When Ni7CoNSe15 [Cm] is calculated with r2SCAN, the modulus of rigidity (G) is 47 GPa and the E is 117 GPa. When CsSrRu2Rh2As4 [P-4m2] is calculated with r2SCAN, the modulus of rigidity (G) is 32 GPa and the E is 82 GPa. When Ca2AgN [Cmcm] is calculated with r2SCAN, the modulus of rigidity (G) is 33 GPa and the E is 83 GPa. We ran r2SCAN on NaGeS2 [P-1] and found that its modulus of rigidity (G) is 13 GPa and its E is 31 GPa. When Li2LuYTe4 [P2/m] is calculated with r2SCAN+rVV10, the modulus of rigidity (G) is 26 GPa and the E is 64 GPa. We ran r2SCAN on Ba2Ca2MgSi2N6 [C2/c] and found that its modulus of rigidity (G) is 48 GPa and its E is 123 GPa. When Na3ScGe2Se6 [C2] is calculated with r2SCAN+rVV10, the modulus of rigidity (G) is 18 GPa and the E is 46 GPa. We ran r2SCAN+U on Li2HfVO4 [I-4m2] and found that its modulus of rigidity (G) is 108 GPa and its E is 256 GPa. When Ca3Cd2O5 [Immm] is calculated with r2SCAN+rVV10, the modulus of rigidity (G) is 72 GPa and the E is 182 GPa. We ran r2SCAN on Ni2GaSi3 [Pn-3m] and found that its modulus of rigidity (G) is 73 GPa and its E is 190 GPa. When Sr4Hf3Si(BO3)8 [P-1] is calculated with r2SCAN+rVV10, the modulus of rigidity (G) is 54 GPa and the E is 141 GPa. We ran PBEsol on Y3GaTe2 [C2/m] and found that its modulus of rigidity (G) is 32 GPa and its E is 83 GPa. When MgZrAl2 [P4/mmm] is calculated with r2SCAN, the modulus of rigidity (G) is 75 GPa and the E is 177 GPa. We ran r2SCAN+U on USbO5 [C2/c] and found that its modulus of rigidity (G) is 89 GPa and its E is 230 GPa. When CdCO3 [Cmcm] is calculated with r2SCAN, the modulus of rigidity (G) is 24 GPa and the E is 66.5 GPa. We ran r2SCAN on Mg2Zr3N5 [Cmmm] and found that its modulus of rigidity (G) is 160 GPa and its E is 386 GPa.